First-principles data

amorphous phase of InGaZnO4 (3 K/ps quench), In atom (bonded to 6 O and 1 H; to 6 O without the defect; 1.98 Å from the defect) at interstitial H (charge -1; as H on metal; nearest metals Zn at 1.8 Å, In at 2.0 Å, Zn at 2.1 Å, Ga at 3.1 Å and Ga at 3.4 Å) by HSE06 on r²SCAN geometries (remark: such values missed their lab check, which had only other elements; a learned potential made the glass; usually not the lowest form at this charge; includes a lasting rearrangement of the glass; the sign means little, as η is near 1) => quadrupole coupling C_Q of ¹¹⁵In -149 MHz